First-principles data

| formula | space group | system | method | remark | result |
|---|---|---|---|---|---|
| amorphous InGaZnO_x (In/Ga/Zn molar ratio 2/3/1) | - | O atom (bonded to 1 In and 2 Ga; 2.54 Å from the defect) at interstitial H (charge -1; as a hydroxyl; nearest metals Ga at 2.5 Å, In at 2.7 Å, Ga at 2.9 Å, In at 2.9 Å and Ga at 3.1 Å) | DFT-r2SCAN | such values missed their lab check; a learned potential made the glass; metals trap two of the electrons, and in HSE06 such forms are almost never as stable as charge +1 | quadrupole coupling C_Q of ¹⁷O 4.22 MHz; field-gradient asymmetry η 0.58 |
| amorphous In-Ga oxide (In:Ga = 2:1) | - | O atom (bonded to 3 In and 1 Ga; 2.85 Å from the defect) at interstitial H (charge -1; as H on metal; nearest metals In at 1.8 Å, In at 2.0 Å, Ga at 2.7 Å, In at 3.5 Å and In at 3.6 Å) | LAK on r2SCAN geometries | such values missed their lab check; a learned potential made the glass; usually not the lowest form at this charge; includes a lasting rearrangement of the glass | quadrupole coupling C_Q of ¹⁷O -3.09 MHz |
| fluorine substituting for oxygen in amorphous indium gallium zinc oxide (In:Ga:Zn = 1:3:2) | - | - | HSE06 (relaxed in HSE06) | a learned potential made the glass; not checked against measurements; a lower hop is often missed; one hop doesn't show how mobile it is; the sites that gave a value needn't be typical | standard deviation over sites of the lowest single-hop barrier (charge +1, F moves to another place) 0.45 eV |
| the reactant complex of the gas-phase oxidative addition Ru(acac)2(CO) + CH3OH → RuH(CH3O)(acac)2(CO) | - | singlet; acac: acetylacetonate | ωB97M-V//ωB97X-D3(BJ) | not checked against measurements | enthalpy at 298 K relative to the separated reactants -89.7 kJ/mol |
| amorphous In-Ga-Zn oxide (In:Ga:Zn = 1:1:2) | - | Ga atom (neighbours O at 1.91, 1.92, 1.96 and 1.98 Å; H at 1.66 Å; nearest metal Zn at 2.84 Å; 1.66 Å from the defect) at interstitial H (charge -1; as H on metal; nearest metals Ga at 1.7 Å, Zn at 1.8 Å, Zn at 2.3 Å, Ga at 2.4 Å and Ga at 3.5 Å) | LAK ΔSCF on r2SCAN geometries | not checked against measurements; a learned potential made the glass; usually not the lowest form at this charge; without the cell's charged background, about 0.2 eV higher per unit of positive charge | core-level Ga 2p binding-energy shift (relative to its element's mean in the defect-free film) -0.19 eV |
| substrate-free HfO2 film 6 cation layers thick, cut parallel to the (001) plane of the antipolar Pbca crystal | - | indexing cell: 10.0 × 5.2 × 5.0 Å, surfaces: bare, defects per 52 Å² cell: 2 Al_Hf and 1 V_O, dopant position: second cation layer | r2SCAN+rVV10 | not checked against measurements; includes a move of the O vacancy to the surface | mean change on doping in the bond vectors of cation layer 1 (counted from the face near the dopants) 0.62 Å; mean change on doping in the bond vectors of cation layer 2 (counted from the face near the dopants) 0.62 Å; mean change on doping in the bond vectors of cation layer 3 (counted from the face near the dopants) 0.14 Å; mean change on doping in the bond vectors of cation layer 4 (counted from the face near the dopants) 0.02 Å; mean change on doping in the bond vectors of cation layer 5 (counted from the face near the dopants) 0.01 Å; mean change on doping in the bond vectors of cation layer 6 (counted from the face near the dopants) 0.01 Å |
| non-crystalline In-Zn oxide of metal composition In:Zn = 2:1 | - | O atom (bonded to 3 In and 1 Zn; 2.63 Å from the defect) at an O vacancy with one H 3.7 Å away (charge -1; as H on metal; the missing O was bonded to 1 In and 2 Zn; the metals nearest to the vacant site are Zn at 1.7 Å, In at 1.8 Å, Zn at 1.8 Å, Zn at 3.0 Å and In at 3.4 Å) | DFT-r2SCAN | such values missed their lab check; a learned potential made the glass; it may ionize in a larger cell; metals trap two of the electrons, and in HSE06 such forms are almost never as stable as charge +1 | quadrupole coupling C_Q of ¹⁷O -2.53 MHz; field-gradient asymmetry η 0.81 |
| Pbcn-phase Hf0.5Zr0.5O2 supercell with substitutional doping of 3.12 La per 100 cations and 1.56 H per 100 anions | - | fully relaxed Zr16Hf15LaO63H supercell, one special quasi-random structure | r2SCAN+rVV10 | - | mean Bader charge of La 2.15 e; mean Bader charge of Hf 2.73 e; mean Bader charge of Zr 2.70 e; mean Bader charge of O -1.36 e; mean Bader charge of H -0.63 e |
| zirconium disilicide | Cmcm | vacancy-mediated migration of Ga, replacing Si, paired with a vacancy on the Si sublattice, axis lengths c < a < b, element-rich limits from the pure elements or spontaneous vacancy formation, ignoring other compounds | optB86b-vdW on r2SCAN geometries | the same calculation in r2SCAN missed its lab check; diffusion in real samples may be far faster | activation energy of diffusion with equilibrium vacancies (Zr-rich) 1.21 eV; activation energy of diffusion with equilibrium vacancies (Si-rich) 2.21 eV |
| TiN(100) with B in subsurface interstitial sites | - | areal boron concentration 1.4 nm⁻², lowest-energy configuration with the atom 2.15–4.3 Å below the surface | rev-vdW-DF2 | - | height of B above the clean surface's top atoms -3.42 Å; distance from B to the nearest N 1.52 Å; distance from B to the nearest Ti 1.96 Å; Bader charge of B 1.57 e |
| aminated monoclinic HfO2(001) slab with 3.8 NH2 and 3.8 OH per nm², both in bridge sites | - | surface Hf atom (bonded to 5 O and N, and to O of the adsorbate; 1.2 Å below the adsorbate-free surface's top heavy atom; one of 2 alike) beside reacted HCOOH (split into CHO2 (on Hf) and H (on N)), surface coverage 0.95 nm⁻² | r2SCAN ΔSCF on r2SCAN+rVV10 geometries | its lab check passed, but had no case like this; the surface is metastable, as it has a lower form; its calibration, in a metal, may not carry over; other products may be lower; less sure for a transition metal in a compound | core-level Hf 4f7/2 binding energy (from the vacuum level of the adsorbate-free surface, calibrated to one measured line) 20.78 eV |
| wurtzite indium nitride | P63mc | Mo at the In position (Mo_In), net charge +3 e | PBEsol (partly with r2SCAN force constants) + T-matrix | not checked against measurements; the defect's scattering is probably a little low; a charged defect's resonance can depend on the cell's size; the change in the bonds probably reaches beyond the atoms calculated; from a small supercell, whose images affect the defect strongly; the host's gap nearly or wholly closes in this functional | lowest resonant phonon-scattering frequency (sharp or broad, from the scattering phase shifts) 5.5 THz |
| V_N near the Si2N2O/Si(001) interface | - | Si side of interface 1, 0.2 Å in, site bound to 3 Si | DFT-HSE06 | one site in one model; the defect moves or rebonds away from this site; this method missed its lab check | effective correlation energy U (charge 0) 0.10 eV |
| TaN | P-62m | dissolved In, rich limits set by the pure elements or spontaneous vacancies, ignoring other compounds | RPBE on r2SCAN geometries | not checked against measurements; may not be converged with the cell's size; this route is in doubt | equilibrium activation energy of diffusion as an interstitial, from its most stable site (Ta-rich) 10.13 eV; equilibrium activation energy of diffusion as an interstitial, from its most stable site (N-rich) 12.09 eV |
| near-interfacial V_O in a stack of nitrided SiO2 on the polar basal planes of 4H-SiC | - | 2.1 Å into the amorphous SiO2 from interface 1, the Si face, (0001), of 4H-SiC against nitrided SiO2, total charge +1, reaction: Si-H-Si → Si-Si + H on a nearby anion | HSE06 + transition-state theory with a kT/h prefactor | one path at one site in one model; not checked against measurements | log10 of the zero-point-corrected forward rate per second (at 125 °C) -20.0; log10 of the zero-point-corrected forward rate per second (at 400 °C) -6.3; log10 of the zero-point-corrected reverse rate per second (at 125 °C) -1.1; log10 of the zero-point-corrected reverse rate per second (at 400 °C) 4.8 |
| Sn_In + F near the interface of amorphous HfO2 on amorphous In2O3 | - | a-In2O3 side of interface 1, d = 6.6 Å | HISS | one site in one model; the passivant doesn't stay bonded at the defect; includes a wider rearrangement of the stack; not checked against measurements | passivation reaction energy (negative if exothermic) exchanging atoms with F2 molecules (Fermi level at mid-gap of amorphous In2O3) -2.79 eV; passivation reaction energy (negative if exothermic) from HF, releasing 1/2 H2 (Fermi level at mid-gap of amorphous In2O3) 0.25 eV |